Calculated properties

We ran MACE-MPA-0 (machine-learned potential) on a neutral interstitial O atom (Oᵢ) in tetragonal cadmium sulfide (CdS) (space group #119) ((001) biaxial strain ε = +2%, 32-atom cell, Cd-rich limit) and found that its defect formation energy is -0.15 eV.

We ran r2SCAN+rVV10+SOC on Mg4Zn2S3Te3 (space group Cm) (remark: doubtful: it includes the strain energy of another functional's geometry) and found that its energy of formation is -1.08 eV/atom.

We ran GGA-PBE on a neutral vacant Mn site (Va_Mn) in monoclinic sodium manganese dioxide (NaMnO₂) (space group #13) (periodic cell with 32 atoms) and found that its net spin moment of the cell is 1 μB and its largest spin moment on one atom is 3.009 μB.

When the trigonal In₂GaAs₃(112̄0) surface (space group #156) (slab thickness = 8.5 Å) is calculated with r²SCAN, the electron affinity is 3.89 eV.

When the (100) surface of CaPd2Ge2 (space group I4/mmm) (6.4 Å film) is calculated with GGA-PBEsol, the density of states within about 0.2 eV of the Fermi level is 0.547 states/eV per atom.

When a neutral vacant Y site (Va_Y) in hexagonal YSeH (space group #187) (periodic cell with 24 atoms) is calculated with HSE (remark: doubtful), the net spin moment of the cell is 0.498 μB and the largest spin moment on one atom is 0.035 μB.

We ran r²SCAN on Fe2CoNi (space group P4/mmm) and found that its density of states within about 0.4 eV of the Fermi level is 0.777 states/eV per atom, its spin polarisation near the Fermi level is -67.99 % and its largest spin moment on one atom is 2.840 μB.

We ran B3LYP on the orthorhombic YSc₂N₃(0 0 1) surface (space group #63) (slab thickness = 4.7 Å) and found that its ionization energy is 3.73 eV.

When a neutral vacant Sb site (Va_Sb) (site 1 of 3) in rhombohedral BiSb₇ (space group #160) (supercell size: 32 atoms, chemical potential limit: Sb-rich) is calculated with r²SCAN (remark: doubtful), the defect formation energy is 1.77 eV.

When the orthorhombic ordered Sc₀.₅Al₀.₅N(0 1 0) surface (space group #59) (slab thickness = 10.9 Å) is calculated with GGA-PBEsol, the theoretical smallest direct gap is 0.984 eV.

When rhombohedral ordered Sn₀.₂Ge₀.₈Se₀.₂Te₀.₈ (space group #160) is calculated with r²SCAN, the theoretical band gap is 0.61 eV.

We ran GGA-PBEsol on trigonal PbSn₂SSe₂ (space group #156) and found that its elastic constant C33 is 81.48 GPa, its elastic constant C44 is 50.50 GPa and its Poisson's ratio (Hill average) is 0.263.

We ran r²SCAN on a neutral vacant Sr site (Va_Sr) in cubic SrPd₃O₄ (space group #223) (32-atom cell, μi = μi(pure element)) and found that its defect formation energy is 7.43 eV.

We ran GGA-PBE on Fe3Co (space group Cmmm) and found that its energy of formation is -0.01 eV/atom.

When the rhombohedral SrSnSe₂(112̄0) surface (space group #166) (slab thickness = 4.4 Å) is calculated with GGA-PBE, the theoretical smallest direct gap is 2.059 eV.

We ran r²SCAN on a substitutional Ga impurity at the Si site (Ga_Si) (next to 2 Ge and 2 Si) in monoclinic Ge₇Si₅ (space group #5) (6.67% Ga doping) and found that its theoretical gap between filled and empty levels is 0.000 eV.

We ran GGA-PBEsol on a two-dimensional crystal of ordered Sc₂SeTe₁.₅S₀.₅ (remark: doubtful) and found that its ionization energy is 5.32 eV.

We ran GGA-PBEsol on tetragonal CaAu₂O₄ (space group #88) and found that its energy of formation is -1.17 eV/atom.

We ran GGA-PBE on the rock-salt scandium nitride(0 0 1) surface (slab thickness = 9.0 Å) and found that its mean distance to the nearest neighbour is 2.194 Å, its distance between the film's outermost nuclei is 6.676 Å and its shortest distance between two atoms is 2.184 Å.

When a substitutional La impurity at the Sc site (La_Sc) in rhombohedral ScBiO₃ (space group #161) (1 in every 6 substituted) is calculated with PET-OMat-S (machine-learned potential), the substitution energy is 1.00 eV.

When a two-dimensional crystal of 3R-MoSSe (space group #160) (2 layers thick) is calculated with PBE+D3(BJ) (remark: doubtful), the ionization energy is 5.78 eV.

We ran GGA-PBEsol on rhombohedral ordered In₀.₅Ga₀.₅AlO₃ (space group #146) (remark: doubtful: it includes the strain energy of another functional's geometry) and found that its energy of formation is -2.37 eV/atom.

When the trigonal ordered Hf₀.₅Ti₀.₅N(101̄0) surface (space group #164) (slab thickness = 7.9 Å) is calculated with DFT-LDA (remark: doubtful: it includes the strain energy of another functional's geometry), the surface energy is 2.06 J/m2.

We ran HSE06@PBE on a film, in (0001) orientation, of rhodium(III) sulfide (Rh₂S₃) (thickness ~8 Å, Ir replacing the outermost Rh atoms) and found that its theoretical smallest direct gap is 0.762 eV.